We ran HSE12s on ZrIr2Zn [No. 123] ((110) in-plane biaxial strain of -0.75%) and found that its volume is 15 Å³/atom.
When CuHg2AlS4 [No. 82] is calculated with rev-vdW-DF2, the volume is 22 Å³/atom.